Calculated properties

formula & symmetry & theory & result \\
\hline
LaNi2Ga & R-3m & r2SCAN meta-GGA & crystallographic density D$_x$ 7.436 g/cm³; mean nearest-neighbour distance 2.538 angstrom; unit-cell parameter a 4.170 angstrom; unit-cell edge length c 14.51 angstrom; Ga-site bond length averaged over the 6 nearest neighbours 2.442 angstrom \\
cubic dicalcium stannide & Fm$\bar{3}$m, no. 225 & HSE06 hybrid DFT & formation energy from the elements -0.69 eV/atom \\
ordered Ga$_{0.5}$Al$_{0.5}$N & R3m, no. 160 & DD-r2SCANH & calculated smallest valence-to-conduction band gap at the same k-point 4.623 eV \\
Y$_3$C & Immm, no. 71 & HSE06 hybrid DFT & wavenumber of the lowest-lying optical phonon at the Brillouin zone centre (negative if imaginary) 121.9 cm⁻¹ \\